At the PET-OMAD-S (machine-learned potential) level, ordered Hf0.6Zr0.4N in Immm (under biaxial strain of +2% in the (100) plane, other dimensions fixed) shows a strain energy of 16.30 meV/atom and a direction-averaged in-plane stress σ_ip (positive for tension) of 10.76 GPa.